Calculated properties

## Nb3GaC2 [P63/mmc]
PET-OMAD-S (machine-learned potential) results
formation energy from the elements: -0.62 eV/atom

## PbSi₄C₅ [P3m1]
r2SCAN results
hole effective mass (harmonic mean over directions): 0.619 mₑ

## InYSi₂O₇ [C2]
HSE06 results
formation energy from the elements: -2.87 eV/atom

## AlHg₃La [I4mm], -1% (001) biaxial strain
v2-sregTM results
computed bandgap: 0.00 eV